ZrTi2N3 (P-3m1) was studied in vdW-DF2, where its density of states within about 0.4 eV of the Fermi level equals 0.404 states/eV per atom.

Within DFT (LDA), NbWS$_{2}$Se$_{2}$ (P$\bar{6}$m2, No. 187) (remark: doubtful) is found to have a density of states within about 0.4 eV of the Fermi level of 0.397 states/eV per atom.